DFT results

RbAuC2 (P4/mmm), strontium incorporated on the rubidium sublattice, substitution level 1/8 | r2SCAN+SOC | substitutional energy: -0.80 eV
strontium zirconium selenide(010) slab (Pnma), 5.9 Å thick layer | vdW-DF-cx (remark: doubtful: it includes the strain energy of another functional's geometry) | surface energy γ: 0.92 J/m^2
YHfZn2 (P4/mmm), cadmium incorporated on the zinc sublattice, substitution level 1/16 | PBEsol | substitutional energy: 0.35 eV
vanadium(IV) selenide (R3m), atomically thin sheet, 3-layer-thick film | r2SCAN+rVV10 (remark: doubtful) | CBM depth below vacuum: 5.27 eV
SrAg2Al2(110) slab (P4/nmm), 8.8 Å thick layer | r²SCAN | surface energy γ: 0.95 J/m^2
Hf2Ni(101) slab (I4/mcm), 10.0 Å thick layer | TM (remark: doubtful: it includes the strain energy of another functional's geometry) | surface energy γ: 2.34 J/m^2
Nb6CN2 (P312), As substituting for N (site 2 of 2), 1 in 6 | r²SCAN | substitutional energy: 4.62 eV
Hf4ZnGa (P4/mcc), silicon incorporated on the gallium sublattice, substitution level 1/4 | vdW-DF3-opt1 (remark: doubtful: it includes the strain energy of another functional's geometry) | substitutional energy: -0.90 eV
gamma-palladous chloride, atomically thin sheet, 2-layer-thick film | rVV10 | calculated energy gap: 0.67 eV
SnZnCrSe4 (Imma), Sb substituting for Sn, 1 in 4 | HSE06 (remark: doubtful: the cells may be in different spin or electronic states, so their differences needn't come from the stated change) | electronic density of states near the Fermi level (within about 0.4 eV): 0.188 states/eV per atom | spin polarization P close to the Fermi level: 43.09 % | total magnetization of the cell: 13.16 Bohr magnetons | largest on-site spin moment: 3.430 Bohr magnetons
Co3AlSi5(110) slab (C2/c), 9.7 Å thick layer | r²SCAN | mean nearest-neighbor separation: 2.269 Å | extent of the slab's atomic coordinates along the surface normal: 8.541 Å | closest atom–atom distance: 2.216 Å
BaLaNi2As2(11-20) slab (P-3m1), 6.2 Å thick layer | vdW-DF-C09 (remark: doubtful: it includes the strain energy of another functional's geometry) | surface energy γ: 1.40 J/m^2
hexagonal tripotassium bismuthide(0001) slab (P63/mmc), 5.4 Å thick layer | HSE06 | ionization potential: 2.49 eV
NbAu2 (P6/mmm), rhenium incorporated on the gold sublattice, 16.7% Re-doped | r²SCAN | a: 4.616 Å | length of lattice vector c: 2.779 Å | average distance from the dopant site to its 11 nearest neighbors: 2.860 Å | relative change in volume per atom: -0.633 %
ordered Hf0.5Zr1.5C (P-3m1), nitrogen incorporated on the carbon sublattice (next to 6 Zr), substitution level 1/12 | SG4 (remark: doubtful: it includes the strain energy of another functional's geometry) | substitutional energy: -2.03 eV
MnRuCoGa (F-43m), neutral antisite cobalt on the manganese sublattice, cell size N_atoms = 32 | r²SCAN | electronic density of states near the Fermi level (within about 0.4 eV): 0.865 states/eV per atom | spin polarization P close to the Fermi level: 38.63 % | total magnetization of the cell: 28.72 Bohr magnetons | largest on-site spin moment: 3.096 Bohr magnetons
WRu2Zn (P4/mmm) | optB88-vdW (remark: doubtful: it includes the strain energy of another functional's geometry) | enthalpy of formation: -0.08 eV atom⁻¹
TiCuAl (P-6m2), neutral antisite aluminum on the copper sublattice, 36-atom host supercell, chemical potentials taken from the elemental phases | SOGGA11 (remark: doubtful: it includes the strain energy of another functional's geometry) | formation energy E_f: -0.27 eV
Y2Pd2In(100) slab (P4/mbm), 3.8 Å thick layer | HSE06 | vacuum work function: 3.21 eV
Y5P4S, (100)-oriented film, ~9 Å slab cut parallel to {310} of the cubic parent structure, with La occupying the outermost Y sites | HSE06 | electronic density of states near the Fermi level (within about 0.2 eV): 0.188 states/eV per atom
BaAu2 (I41/amd) | PET-OMat-S (machine-learned potential) | enthalpy of formation: -0.73 eV atom⁻¹
ZrNiCuAl (F-43m), lead incorporated on the aluminum sublattice, substitution level 1/8 | BLYP (remark: doubtful: it includes the strain energy of another functional's geometry) | substitutional energy: 1.91 eV
NiSbAs (Pmn21) | PBEsol | electronic density of states near the Fermi level (within about 0.4 eV): 0.408 states/eV per atom
zincblende zinc telluride, carbon incorporated on the zinc sublattice, substitution level 1/16 | HSE06 | substitutional energy: 6.26 eV
U2Ir2Ga (P4/mbm) | PBEsol+SOC | electronic density of states near the Fermi level (within about 0.4 eV): 1.916 states/eV per atom | largest on-site spin moment: 0.286 Bohr magnetons | maximum absolute local orbital moment: 0.475 Bohr magnetons
Sc2ZnAl2 (P4/mbm) | r²SCAN | cell volume per atom: 19.0 Å³ per atom
ordered Ba0.5Sr0.5F(11-20) slab (R-3m), 8.8 Å thick layer | r2SCAN-L (remark: doubtful: it includes the strain energy of another functional's geometry) | surface energy γ: 0.41 J/m^2
CaPbHf2O6 (Imm2), Sr substituting for Ca, 1 in 4 | PBEsol0 | calculated maximum gap around the Fermi energy: 5.185 eV | calculated electronic gap between occupied and empty levels: 5.185 eV
YNiIn (P31m), hafnium incorporated on the yttrium sublattice, substitution level 1/9 | rev-vdW-DF2 (remark: doubtful: it includes the strain energy of another functional's geometry) | substitutional energy: 0.52 eV
silver mercuric iodide(101) slab (I-42m), 22.6 Å thick layer | PBEsol | CBM depth below vacuum: 4.46 eV
Ti12In3Sn (Pmmm), cadmium incorporated on the indium sublattice (site 1 of 2), substitution level 1/6 | PBEsol | electronic density of states near the Fermi level (within about 0.4 eV): 1.396 states/eV per atom
europic fluoride(010) slab (Pnma), 10.5 Å thick layer | r²SCAN | surface energy γ: 0.59 J/m^2